Computed values

clean silicon (001) 2×1 surface under an equibiaxial in-plane strain of +3.0%, reaction Ge2H6(g) → GeH3* + GeH3* (dissociative adsorption; the two halves go to facing atoms of two dimer rows) at whichever two nearby dimer atoms give the lowest path (bare Si and bare Si), surface cell area 2.51 nm² / HSE06-D3(BJ)//r²SCAN+rVV10 (remark: not checked against measurements; the path was followed in a higher electronic state) / reaction energy relative to the separated reactants -2.59 eV
bare Mo(110), reaction Mo(NtBu)2(NMe2)2 → Mo(NtBu)2(NMe2)* + NMe2* (Mo(NtBu)2(NMe2)2 = bis(tert-butylimido)bis(dimethylamido)molybdenum) at a full inhibitor layer of trimethoxy(propyl)silane (bound by Si(nPr)(OMe)3 → SiC5H13O2* + CH2O* + ½ H2; 2.0 per nm²), less one molecule per cell,, 1.54 nm² cell / rev-vdW-DF2//r²SCAN+rVV10 (remark: not checked against measurements; the inhibitors move aside, over an unknown barrier) / final-state energy with products adsorbed, relative to reactants at infinite separation -1.41 eV
a-Al2O3 with a surface OH coverage of 7.2 per nm², reaction O-H* + Si2H6 → O-SiH3* + SiH4, 1.11 nm² surface unit cell / HSE06-D3(BJ)//r²SCAN+rVV10 (remark: not checked against measurements; one patch of a glass that a learned potential made; other bonds change too; the slab has a lower form) / final-state energy with products adsorbed, relative to reactants at infinite separation -1.67 eV / reaction energy from the separated reactants to the separated products -1.32 eV / energy cost of desorbing the volatile by-product 0.35 eV
the reaction CHC* → C2* + H* on Al/Ni-terminated NiAl(110) / optB88-vdW//rev-vdW-DF2 (remark: not checked against measurements) / ΔE_r (each adsorbed species calculated separately) 0.30 eV